Calculated properties

Formula & Symmetry & Case & Theory & Remark & Result \\
\hline
2H-tungsten(IV) selenide & P6$_3$/mmc & Se vacancy next to N replacing Se (V$_{\mathrm{Se}}$–N$_{\mathrm{Se}}$), 2H polytype, at the measured lattice, charge +1, C3v symmetry, local vibrational mode: the 2nd highest of 2 & DFT-PBEsol & - & harmonic frequency ω 458 cm^-1 \\
Si(110) surface with each topmost Si atom bonded to one H atom & - & etch step (*Si)Si(OH)3 + HF(g) → *SiH + SiF(OH)3(g) (HF breaking the last Si-Si back bond; once the site has reacted with 2 H2O), 1.25 nm² slab model & transition-state theory on HSE06-D3(BJ)//r2SCAN+rVV10 with a CCSD(T) cluster correction & r2SCAN+rVV10 missed its lab check on barriers & log₁₀ of the barrier-crossing rate (s⁻¹ per free site) from the gas phase at 25 °C and 1 Torr -21.2; log₁₀ of the barrier-crossing rate (s⁻¹ per free site) from the gas phase at 250 °C and 1 Torr -11.0; log₁₀ of the barrier-crossing rate (s⁻¹ per free site) from the gas phase at 600 °C and 1 Torr -5.5; log₁₀[k(25 °C)/s⁻¹] for reaction from the adsorbed complex -17.8; log₁₀[k(250 °C)/s⁻¹] for reaction from the adsorbed complex -4.9; log₁₀[k(600 °C)/s⁻¹] for reaction from the adsorbed complex 2.0 \\
Al$_7$ScN$_8$ & Cm & K replacing Al (K$_{\mathrm{Al}}$), chemically ordered alloy, 2a site, 4 N neighbors, mean bond length 1.91 Å & DFT-r2SCAN & a lower state may be missing & N$_{unpaired}$ (q = -1) 1; N$_{unpaired}$ (q = -2) 0.0 \\
geminal-silanol-terminated α-quartz SiO$_2$(0001) (9.7 OH nm⁻²) & - & etch step (*O)2SiF2 + HCl(g) + NH3(g) → (*O)SiClF2 + *OH + NH3(g) (HCl breaking the Si-O back bond, with NH3 as the proton's relay), 1.44 nm² slab model & RPBE//r2SCAN+rVV10 & r2SCAN+rVV10 missed its lab check on barriers; a better way to the gas may need less; a higher saddle may lie on the way; a proton is already shared or passed in the adsorbed state; the saddle covers only a later part of the step & max(E$_{later}$ − E$_{earlier}$) over all pairs of states on the reaction pathway, desorption included 2.16 eV \\
Si substituting for Co at the coincidence interface of B20 CoSi(001) with TiN(001) & - & substituting for Co 0.9 Å from the interface plane, one antisite atom per 0.77 nm², matched at 4:9 surface cells, rotated by 0°, TiN strained by -2.4% and -2.4% & DFT-r2SCAN & not checked against measurements; an idealized interface, with no sites tried inside the TiN; r2SCAN probably overstates its magnetism; the host has moments that may be an artifact; the interface was relaxed in a higher electronic state & E$_{seg}$ vs. substitutional solute in bulk CoSi (E$_{seg}$ < 0: segregation favored) -1.34 eV \\
hexagonal boron nitride & - & C replacing N next to a B antisite on the N site (C$_{\mathrm{N}}$–B$_{\mathrm{N}}$), at the measured lattice, charge 0, spin 1/2, about C1 symmetry, nucleus: B with 2 N at 1.43 to 1.45 Å and 1 C at 1.54 Å, 2.56 Å from the atom with the most spin & r2SCAN on HSE06 geometries & in a test radical the isotropic part was over 25% off the all-electron value & ¹¹B Fermi contact term A$_{iso}$ 12.1 MHz; dipolar hyperfine coupling T of ¹¹B (A∥ = a$_{iso}$ + 2T) 2.15 MHz \\
bare monoclinic HfO2(001) & - & C atom (in C6H16NSi; bonded to H, N and 2 C; one of 2 alike) of reacted SiH3(NiPr2) (split into C6H16NSi (on Hf and O) and H (on Hf)), coverage 0.95 per nm² & HSE06 ΔSCF on r2SCAN+rVV10 geometries & its lab check passed, but had no case like this; the surface is metastable, as it has a lower form; other products may be lower & C 1s binding energy (referenced to the vacuum level of the adsorbate-free surface, calibrated to one measured line) 291.32 eV \\
alpha-aluminium oxide & - & Ca replacing Al next to C replacing O (Ca$_{\mathrm{Al}}$–C$_{\mathrm{O}}$), charge +1, atom: Al with 3 O at 1.72 to 1.75 Å and 1 C at 1.93 Å, 1.9 Å from the defect & PBEsol ΔSCF on r2SCAN geometries & such values missed their lab check, which had only other elements & Al 2p core-level shift relative to the perfect crystal -0.33 eV \\